First-principles data

According to r²SCAN, Sc4RhZnGa2 (R-3m, No. 166) has an interband ε2 (3 eV) of 14 and an interband ε2 (5 eV) of 8.7.

According to r²SCAN, MgNi4B4 (P4_2/n, No. 86) has a density of 5.66 g/cm³.